Co replacing Ti in rutile TiO2 (μ_tot(q = 0) = 1 μB, μ_tot(q = -1) = 2 μB, q = -1 in a metastable atomic configuration) was studied in HSE06 (remark: the same atoms are lower as another defect; a lower electronic state was found; depends on the cell's size; from an extrapolated curve; such barriers missed their lab check, and real ones can be far lower), where its classical electron capture barrier at charge 0 from the configuration coordinate diagram equals 0.68 eV.

Within DD-PBE0 + transition-state theory with r²SCAN prefactors, interstitial oxygen in amorphous indium zinc oxide (In:Zn = 1:1) (averaged across sites) (remark: a learned potential made the glass; not checked against measurements; it may sooner change its charge at most sites; a lower hop is often missed) is found to have a log10 k_hop for the excess oxide ion by its lowest-barrier hop, k in s⁻¹, q = -2, 100 °C of 2.6, a log10 k_hop for the excess oxide ion by its lowest-barrier hop, k in s⁻¹, q = -2, 250 °C of 5.6 and a log10 k_hop for the excess oxide ion by its lowest-barrier hop, k in s⁻¹, q = -2, 400 °C of 7.2.